Calculated properties

Ti at the Σ3 (110) twist grain boundary in bcc Mo, substituting on the most compressed Mo site, one solute atom per 0.84 nm² by r2SCAN (remark: this method missed its lab check) => energy of the segregated solute minus that of the solute on a substitutional site in bulk Mo 0.12 eV
IGZO (P2/m), missing indium atom adjacent to silicon at the gallium position (VIn–SiGa), no cation disorder, lowest-energy defect geometry at each charge by DD-r²SCAN (remark: the supercell may bias an open shell's anisotropy; not checked against measurements) => lowest principal value of the force dipole tensor at defect charge q = -1, Fermi level at the top of the valence band (positive when it dilates the crystal) -6.7 eV, elastic dipole P_mid (intermediate eigenvalue, positive for outward expansion of the crystal), charge -1, E_F = VBM -6.3 eV, P_1 in the -1 charge state for E_F = E_v (elastic dipole principal values ordered P_1 ≥ P_2 ≥ P_3, positive for dilatation of the crystal) 2.6 eV
I⁻ + Se channel in DEA to gaseous SeI by ωB97M-V//ωB97X-D3(BJ) (remark: not checked against measurements) => thermochemical threshold at 0 K -1.06 eV
HfO2:Ti (Pca2₁, Ti on 6.25% of cation sites), 0% biaxial strain relative to the polar phase's (111) plane, lowest-energy orientation for this phase, one Hf30Ti2O64 SQS cell by r²SCAN+rVV10 => cell volume normalized per cation site 32.80 Å³, σ_in-plane, mean (+ tensile, − compressive) -0.2 GPa
a free-standing (011) film of 7 cation layers cut from non-polar orthorhombic (Pbcn) HfO2, indexed on a 4.9 × 5.7 × 5.2 Å cell, bare by one-shot HSE06 on r²SCAN+rVV10 orbitals and geometries (remark: not checked against measurements; the k-mesh can miss a band edge) => E_vac − E_CBM(bulk) averaged over both faces 2.12 eV
CHC(O)CHCO* dissociation to CC(O)CHCO* + H* at the (10-11) surface of ruthenium by harmonic transition-state theory on rev-vdW-DF2 (remark: this method missed its lab check on barriers) => log10(k_f/s⁻¹) at 200 °C 9.1, log10(k_f/s⁻¹) at 300 °C 9.9, log10(k_f/s⁻¹) at 400 °C 10.4, log10 k_b (s⁻¹ per site, unit coverages) at 300 °C 5.5
orthorhombic antipolar ZrO2 (space group No. 61, Pbca) containing magnesium on 3.12% of its cation sites and charge-balancing oxygen vacancies on 1.56% of its O sites, -3% biaxial strain relative to the polar phase's (001) plane, lowest-energy orientation for this phase, one Zr31MgO63 SQS cell by PBEsol (remark: not checked against measurements) => shortest pseudocubic lattice parameter 4.897 Å, length of the middle pseudocubic axis 5.090 Å, pseudocubic long-axis length 5.291 Å
reaction Rh(cod)(Cp)* → Rh(cod)* + (Cp)* on Rh(111) precovered with 3.8 NH per nm², 1.57 nm² cell, cod: 1,5-cyclooctadiene by optB88-vdW//rev-vdW-DF2 (remark: the same calculation in rev-vdW-DF2 missed its lab check on clean surfaces' barriers; the clean surface's value is doubtful; only an estimate, as no saddle converged; it binds differently on the clean surface) => change in apparent activation energy relative to the clean surface, both measured from the gas phase 0.92 eV
bare C54-TiSi2(001), reaction HfCl4 → HfCl3* + Cl* at a full inhibitor layer of acetylacetone (enol) (bound by Hacac → C5H7O2* + H*; 2.6 per nm²), 1.57 nm² cell, gas at 10 Pa by transition-state theory on rev-vdW-DF2//r²SCAN+rVV10 (remark: not checked against measurements; an unconfirmed saddle; other bonds change too; the inhibitors move aside, over an unknown barrier; the product can fall back, so it assumes a further step that takes 1 s; the slab has a lower form; with estimated vibrations) => base-10 logarithm of the per-site net rate in s⁻¹ at 150 °C, assuming no competing reactions -17.4, base-10 logarithm of the per-site net rate in s⁻¹ at 250 °C, assuming no competing reactions -16.7, base-10 logarithm of the per-site net rate in s⁻¹ at 350 °C, assuming no competing reactions -16.2
dissociative electron capture by gaseous WO2I to give WO2⁻ and atomic iodine by B2GP-PLYP-D3(BJ)//ωB97X-D3(BJ) (remark: not checked against measurements; includes a large, rough spin-orbit shift; spin-contaminated) => thermochemical threshold at 0 K 1.66 eV
tantalum mononitride (P-6m2), F trapped at a vacancy of N, 6 Ta and 8 N around the F atom, energy to form the vacancy counted, F2 gas as the F source, removed N placed in a pure N reservoir by r2SCAN (remark: not checked against measurements) => dissolution energy neglecting zero-point vibrations 2.71 eV, ZPE-corrected solution energy 2.73 eV
CoSi(100) slab with one Al atom substituted at the Co site 4.3 Å below its Co/Si-terminated surface by r²SCAN+rVV10 on rescaled rev-vdW-DF2 geometries (remark: the same calculation in rev-vdW-DF2 missed its lab check on pure metals; the slab may have a lower magnetic state; the clean slab may be magnetic) => Al-on-Co substitutional formation energy E_form with chemical potentials from the elemental solids (Co ferromagnetic) 1.59 eV